First-principles data

According to DFT (PBEsol), an indium-on-tin substitution (InSn) in orthorhombic SrSnS₃ (Pnma) (1 in every 8 substituted) has an a-axis lattice constant of 8.067 Å, a unit cell dimension b of 3.879 Å, a lattice parameter c of 14.15 Å, an average distance from the dopant site to its 6 nearest neighbors of 2.630 Å and a relative change in volume per atom of -0.036 %.
At the DFT (PBE) level, In2GaAlN4 (Cm) shows an a-axis lattice constant of 12.36 Å, a unit cell dimension b of 3.361 Å and a lattice parameter c of 5.865 Å.
At the DFT (PBE) level, an indium-on-aluminum substitution (InAl) in cubic AlN (F4̄3m) (1 in every 27 substituted) shows an a-axis lattice constant of 4.429 Å, an average distance from the dopant site to its 4 nearest neighbors of 2.106 Å and a relative change in volume per atom of 1.579 %.
At the DFT-LDA level, tetragonal ZrNbO₄ (P4̄m2) shows an a-axis lattice constant of 3.517 Å and a lattice parameter c of 4.992 Å.
At the DFT (PBEsol) level, cubic FeIrAl₂ (Fm3̄m) shows an a-axis lattice constant of 5.846 Å.
According to r2SCAN+D3(BJ), trigonal MoSeS (P3̄m1) has an a-axis lattice constant of 3.233 Å and a lattice parameter c of 25.34 Å.
At the DFT (r2SCAN) level, P substituting for As in NbAs (I41md) (1 in 18) shows an a-axis lattice constant of 3.452 Å, an average distance from the dopant site to its 6 nearest neighbors of 2.576 Å and a relative change in volume per atom of -0.520 %.
According to DFT (PBEsol), Ag substituting for Cu in B2 CuPd (Pm-3m) (1 in 16) has an a-axis lattice constant of 2.976 Å, an average distance from the dopant site to its 8 nearest neighbors of 2.648 Å and a relative change in volume per atom of 1.329 %.
According to DFT (PBEsol), a slab cut parallel to the (112̄0) plane of Bi (~9 Å thick) has an a-axis lattice constant of 4.675 Å, a unit cell dimension b of 7.845 Å, a ⟨dNN⟩ of 3.025 Å and a thickness d from the bottommost to the topmost atom of 6.550 Å.
According to PBE+D3(BJ), Sn2SSe3 (P3m1) has an a-axis lattice constant of 3.796 Å and a lattice parameter c of 11.90 Å.
According to DFT (PBE), HfSi (P63/mmc) has an a-axis lattice constant of 3.741 Å, a lattice parameter c of 6.650 Å, a ρ_calc of 8.511 g/cm^3, a ⟨dNN⟩ of 2.726 Å and a shortest nearest-neighbor distance of 2.726 Å. Measurements on HfSi (FeB type, Pnma) find a density of 10.27 g/cm³.
At the DFT (PBE) level, BaMgF2Cl2 (Cm) shows an a-axis lattice constant of 18.82 Å, a unit cell dimension b of 4.098 Å and a lattice parameter c of 6.943 Å.